Simulation summary

Calculations on ordered Ga0.5Al0.5P (space group Pmm2) with DFT (r2SCAN) yield an E_f of -0.6 eV atom⁻¹.
With DFT (r2SCAN), we obtain for Ca2HfSnPN3 (space group Pm) an E_f of -1.0 eV atom⁻¹.
With DFT (PBEsol), we obtain for In3GaAl2Sb5P (space group Cm) an E_f of -0.1 eV atom⁻¹.
Calculations on potassium silver hafnium telluride (KAg3HfTe4) (space group P-43m) with hybrid DFT (HSE06) yield an E_f of -0.7 eV atom⁻¹.
With DFT (PBEsol), we obtain for titanium nickel fluoride (Ti2NiF9) (space group P-3m1) an E_f of -3.0 eV atom⁻¹.
Calculations on Na4In4Po3Te (space group Cm) with DFT (r2SCAN) yield an E_f of -0.6 eV atom⁻¹.
Calculations on Hf2S2SeTe (space group Cm) with r2SCAN+D3(BJ) yield an E_f of -1.6 eV atom⁻¹.
With DFT (PBEsol), we obtain for Cd2ZnS3 (space group I4/mmm) an E_f of -0.5 eV atom⁻¹.
Calculations on Fr8Pd4Bi3Sb (space group Imm2) with DFT (PBEsol) yield an E_f of -0.2 eV atom⁻¹.
Calculations on anatase-type zirconium dioxide (space group I4_1/amd) with hybrid DFT (HSE06) (remark: doubtful: it includes the strain energy of another functional's geometry) yield an E_f of -3.6 eV atom⁻¹. Measurements on ZrO2 (phase not stated) find a formation enthalpy of -1100 kJ/mol (293 K).
Calculations on Y6ScInN8 (space group C2/m) with DFT (PBEsol) yield an E_f of -1.6 eV atom⁻¹.
With vdW-DF2, we obtain for ordered Mg0.8Zn0.2S (space group R3m) an E_f of -1.6 eV atom⁻¹.
Calculations on Hf2Ag5 intermetallic (space group I4/mmm) with DFT-LDA yield an E_f of 0.0 eV atom⁻¹.
With SevenNet-0 (machine-learned potential), we obtain for Fe2Co5 (space group R-3m) an E_f of 0.1 eV atom⁻¹.
With rVV10, we obtain for C16H22O8 (space group P-1) an E_f of -0.4 eV atom⁻¹.
With DFT (r2SCAN), we obtain for Y4AsN2Se (space group P2/m) an E_f of -1.8 eV atom⁻¹.